r2SCAN+rVV10 on r2SCAN geometries run on Ru (space group #194), cleavage fracture along a (0001) sheet of H_i defects, 1 H per 2 primitive in-plane unit cells (planar density 7.9 × 10¹⁴ cm⁻²), electrically neutral cell, fracture plane between layers initially 2.13 Å apart finished: change in relaxed cleavage energy per hydrogen atom (energy of segregation from the crystal to the cleaved surface, negative means embrittlement) = -0.97 eV, relative change in relaxed cleavage energy compared with the pristine crystal = -18.9 %
PBEsol on rescaled r2SCAN geometries run on Mo (space group #229), cleavage fracture along a (100) sheet of H_i defects, 1 H per 2 primitive in-plane unit cells (planar density 5.03 × 10¹⁴ cm⁻²), electrically neutral cell, fracture plane between layers initially 1.58 Å apart (remark: may be of another magnetic state) finished: change in relaxed cleavage energy per hydrogen atom (energy of segregation from the crystal to the cleaved surface, negative means embrittlement) = -1.31 eV, relative change in relaxed cleavage energy compared with the pristine crystal = -15.1 %